DFT results

Tl2PbGeTe4 in I-42m by r2SCAN+rVV10 → net moment 0.00 μB per atom
rhodium antimonide (RhSb) in P63/mmc by DFT (r2SCAN) → net moment 0.00 μB per atom